DFT results

compound & symmetry & case & functional & remark & result & lab value \\
\hline
cubic Ag7Cr & Fm-3m & neutral antisite Ag on the Cr sublattice, Cr-rich environment, 32 atoms per supercell & r2SCAN+rVV10 & doubtful: it includes the strain energy of another functional's geometry & E_f -0.9 eV & - \\
tetragonal Bi2Ni2ZrMg(110) & I-42d & d_slab = 4.4 Å & HSE12s & - & EA 3.4 eV & - \\
monoclinic Ga4HgP4Se & Cm & Sn-for-P substitution (site 1 of 4), 1 out of 12 & r2SCAN & - & energy of substitution 1.8 eV & - \\
tetragonal PtMo2Ti3(110) & P4/mmm & d_slab = 4.4 Å & PET-OMat-S (machine-learned potential) & - & E_surf 2.0 J m-2 & - \\
tetragonal Ag8Y(110) & I4/mmm & d_slab = 6.2 Å & r2SCAN & - & E_surf 0.9 J m-2 & - \\
tetragonal FeZr3 & P4/mmm & Zn-for-Fe substitution, 1 out of 8 & HSE12 & - & density of states within about 0.4 eV of the Fermi energy 0.693 states/eV per atom; DOS spin polarization near E_F -1.34 %; maximum local spin moment 2.610 μB & - \\
Pd3In & Fmmm & - & WC & - & theoretical band gap 0.0 eV & - \\
Hf3Nb2Mo3C4 & P3m1 & Re substituting for Mo (site 2 of 3), 1 in 12 & r2SCAN & - & lattice parameter a 3.138 Å; c-axis lattice parameter 19.90 Å; mean dopant-site bond length (CN = 6) 2.201 Å; relative variation of the volume per atom 0.153 % & - \\
orthorhombic Pd4BaB & Pnma & - & r2SCAN+rVV10 & - & density of states within about 0.4 eV of the Fermi energy 0.275 states/eV per atom & - \\
monoclinic WNbS3Te & Pm & neutral antisite Nb on the W sublattice, supercell size: 36 atoms, reference: pure elements & PET-OMAD-S (machine-learned potential) & doubtful: it includes the strain energy of another functional's geometry & E_f -0.8 eV & - \\
monoclinic SnPbSr2O6(010) & P21/c & d_slab = 11.8 Å & HISS & - & theoretical direct band gap 2.698 eV & - \\
Ca8PN4 & F-43m & (001) surface, 5.2 Å film & r2SCAN & - & density of states within about 0.2 eV of the Fermi energy 0.219 states/eV per atom & - \\
PbCuY & - & (10-10)-oriented film, with a thickness of about 8 Å & HSE06 & - & work function 4.4 eV & - \\
monoclinic SnPbS2(010) & C2/m & d_slab = 16.4 Å & TASK & doubtful: the cells may differ in a second way, such as a distortion that only some of them made, so their differences needn't come from the stated change & theoretical band gap 1.7 eV & bulk SnPbS2 (Pnma): optical gap = 1.05 eV \\
monoclinic Li8TeSe3O16 & P2 & neutral vacant Li site (site 2 of 5), 28 atoms/cell & GW (G₀W₀@r2SCAN) & - & theoretical largest E_g near the Fermi energy 2.334 eV; theoretical energy gap between occupied and unoccupied states 2.334 eV & - \\
ZrTiAs2 & P-3m1 & - & SevenNet-l3i5 (machine-learned potential) & - & frequency of the lowest Γ-point optical mode (negative values denote imaginary frequencies) 83.35 cm-1 & - \\